First-principles data

Formula & Case & Theory & Remark & Result \\
\hline
CoSi growth by thermal ALD from cobalt acetylacetonate, Co(acac)2, followed by SiH$_3$N(CH$_3$)$_2$ on a CoSi(100) surface terminated by both Co and Si & doses: 10 Pa for 2 s then 100 Pa for 10 s, with 5 s purges, acac: acetylacetonate & a mean-field microkinetic model on RPBE//rev-vdW-DF2 (worse than guessing on published processes) & this model missed its lab check; growth from the precursor alone may be false; the model has no sink for the precursor's carbon, so any that stays limits growth; no growth of CoSi; that may be false, as this functional puts deposition too far uphill & net areal density of Co atoms added per cycle at 200 °C 0.00 atoms/nm²; net areal density of Si atoms added per cycle at 200 °C 0.00 atoms/nm²; net areal density of Co atoms added per cycle at 300 °C 0.00 atoms/nm²; net areal density of Si atoms added per cycle at 300 °C 0.00 atoms/nm²; net areal density of Co atoms added per cycle at 400 °C 0.00 atoms/nm²; net areal density of Si atoms added per cycle at 400 °C 0.00 atoms/nm² \\
thermal ALD of CoSi2 on Si-terminated CoSi2(111) from Co(iPr-dad)2, then SiH3CH3 & doses: 10 Pa for 2 s then 100 Pa for 10 s, with 5 s purges, iPr-dad: 1,4-diisopropyl-1,4-diazabutadiene & a mean-field microkinetic model on rev-vdW-DF2 (worse than guessing on published processes) & this model missed its lab check; growth from the precursor alone may be false; the model has no sink for the precursor's carbon, so any that stays limits growth; no growth of CoSi2, with solid Si3N4 favoured; that may be false, as this functional puts deposition too far uphill & net areal density of Co atoms added per cycle at 300 °C 0.00 atoms/nm²; net areal density of Si atoms added per cycle at 300 °C 0.00 atoms/nm²; net areal density of Co atoms added per cycle at 400 °C 0.00 atoms/nm²; net areal density of Si atoms added per cycle at 400 °C 0.00 atoms/nm² \\